DFT results

Task: estimate the harmonic transition-state theory on rev-vdW-DF2 result for the step in which adsorbed CH3C and adsorbed O react to give adsorbed CH2C and adsorbed OH on Ru(0001) (remark: this method missed its lab check on barriers).
Answer: log₁₀(k1/s⁻¹), forward step, per site with θ = 1 for each adsorbed reactant, T = 200 °C -3.2, log₁₀(k1/s⁻¹), forward step, per site with θ = 1 for each adsorbed reactant, T = 300 °C -0.6, log₁₀(k1/s⁻¹), forward step, per site with θ = 1 for each adsorbed reactant, T = 400 °C 1.3 and log10 of the backward rate constant in site⁻¹ s⁻¹ at 300 °C and unit coverages 5.3

Q: What does harmonic transition-state theory on rev-vdW-DF2 give for the transformation of surface-bound Ta(NH)F into surface-bound Ta(HF)N on the nitrogen-terminated (10-11) face of epsilon-TaN (remark: this method missed its lab check on barriers; no saddle, and the path may rise further)?
A: The log10(kf/s⁻¹) at 200 °C is -18.6, the log10(kf/s⁻¹) at 300 °C is -12.9 and the log10(kf/s⁻¹) at 400 °C is -8.9.

Task: estimate the harmonic transition-state theory on RPBE//rev-vdW-DF2 result for the reaction of adsorbed NH3 with adsorbed Cl to form adsorbed NH2 and HCl on the Si-terminated (210) surface of HfSi (lattice constants b < c < a) (remark: freeing the products takes more than this barrier; a reactant or product has no intact minimum).
Answer: log₁₀(k1/s⁻¹), forward step, per site with θ = 1 for each adsorbed reactant, T = 200 °C -6.5, log₁₀(k1/s⁻¹), forward step, per site with θ = 1 for each adsorbed reactant, T = 300 °C -2.9 and log₁₀(k1/s⁻¹), forward step, per site with θ = 1 for each adsorbed reactant, T = 400 °C -0.4

Q: What does harmonic transition-state theory on optB88-vdW//rev-vdW-DF2 give for RhCl(CO)(a) → RhCl(a) + CO(a) on chlorine-precovered rhodium (111) at 3.0 Cl nm⁻² (in-plane cell area 1.01 nm²) (remark: the same calculation in rev-vdW-DF2 missed its lab check on clean surfaces' barriers; the saddle has no imaginary mode on a rigid slab)?
A: The log10(kf/s⁻¹) at 200 °C is 4.5, the log10(kf/s⁻¹) at 300 °C is 5.9, the log10(kf/s⁻¹) at 400 °C is 6.8 and the log10 of the backward rate constant in site⁻¹ s⁻¹ at 300 °C and unit coverages is 10.3.

Q: What does harmonic transition-state theory on rev-vdW-DF2 give for AlHCl2(ads) → AlHCl(ads) + Cl(ads) on IrAl(110) with mixed Al/Ir termination (remark: this method missed its lab check on barriers; a bond is so stretched that an adsorbate may be little more than its pieces)?
A: The log10(kf/s⁻¹) at 200 °C is 9.0, the log10(kf/s⁻¹) at 300 °C is 9.6, the log10(kf/s⁻¹) at 400 °C is 10.0 and the log10 of the backward rate constant in site⁻¹ s⁻¹ at 300 °C and unit coverages is 11.4.

Q: What does harmonic transition-state theory on r²SCAN+rVV10//rev-vdW-DF2 give for H atom transfer from adsorbed (CH3)3CNH2 to the Al-terminated Al3Ta(110) surface, leaving (CH3)3CNH* (remark: the same calculation in rev-vdW-DF2 missed its lab check on barriers)?
A: The log10(kf/s⁻¹) at 200 °C is 1.7, the log10(kf/s⁻¹) at 300 °C is 3.8, the log10(kf/s⁻¹) at 400 °C is 5.2, the log10 of the backward rate constant in site⁻¹ s⁻¹ at 300 °C and unit coverages is 2.1 and the log10 of the probability of reaction per surface impingement from the gas at 300 °C is -3.1.

Q: What does harmonic transition-state theory on rev-vdW-DF2 give for the reaction C2H5* → CH3CH* + H* on W(110) (remark: this method missed its lab check on barriers)?
A: The log10(kf/s⁻¹) at 200 °C is 9.7, the log10(kf/s⁻¹) at 300 °C is 10.3, the log10(kf/s⁻¹) at 400 °C is 10.7 and the log10 of the backward rate constant in site⁻¹ s⁻¹ at 300 °C and unit coverages is 5.1.

Task: estimate the harmonic transition-state theory on r²SCAN+rVV10//rev-vdW-DF2 result for SiH2N(CH3)2* → N(CH3)2* + SiH2* on Si-terminated RhSi(011) (MnP type, lattice parameters b < a < c) (remark: the same calculation in rev-vdW-DF2 missed its lab check on barriers).
Answer: log10(kf/s⁻¹) at 200 °C 6.6, log10(kf/s⁻¹) at 300 °C 7.8, log10(kf/s⁻¹) at 400 °C 8.7 and log10 of the backward rate constant in site⁻¹ s⁻¹ at 300 °C and unit coverages 11.3

Task: estimate the harmonic transition-state theory on optB88-vdW//rev-vdW-DF2 result for the splitting of Si3H8* into SiH3SiH2* and SiH3* on the silicon-terminated (021) face of ZrSi2 (c the shortest axis, b the longest) (remark: the same calculation in rev-vdW-DF2 missed its lab check on barriers; a pose with a barely broken bond is lower; the saddle is mainly another motion than the bond's breaking).
Answer: log10(kf/s⁻¹) at 200 °C 10.3, log10(kf/s⁻¹) at 300 °C 10.6 and log10(kf/s⁻¹) at 400 °C 10.8

Q: What does harmonic transition-state theory on rev-vdW-DF2 give for the elementary step SiH3CH2CHCH2* + * → CH2CHCH2* + SiH3* on Si-terminated CoSi2(111) (remark: this method missed its lab check on barriers)?
A: The log10(kf/s⁻¹) at 200 °C is 0.1, the log10(kf/s⁻¹) at 300 °C is 2.2, the log10(kf/s⁻¹) at 400 °C is 3.7, the log10 of the backward rate constant in site⁻¹ s⁻¹ at 300 °C and unit coverages is -4.3 and the log10 of the probability of reaction per surface impingement from the gas at 300 °C is -10.0.

Task: estimate the harmonic transition-state theory on RPBE//rev-vdW-DF2 result for H atom transfer from adsorbed CH3C(CH3)N to the Si-terminated TaSi2(10-12) surface, leaving CH3C(CH2)N*.
Answer: log10(kf/s⁻¹) at 200 °C -2.2, log10(kf/s⁻¹) at 300 °C 0.3 and log10(kf/s⁻¹) at 400 °C 2.0

Q: What does harmonic transition-state theory on r²SCAN+rVV10//rev-vdW-DF2 give for the elementary step Sc(CH3)Br2* → ScBr2* + CH3* on Al3Sc(111) with mixed Al/Sc termination (remark: the same calculation in rev-vdW-DF2 missed its lab check on barriers)?
A: The log10(kf/s⁻¹) at 200 °C is 6.4, the log10(kf/s⁻¹) at 300 °C is 7.5, the log10(kf/s⁻¹) at 400 °C is 8.3 and the log10 of the backward rate constant in site⁻¹ s⁻¹ at 300 °C and unit coverages is 8.8.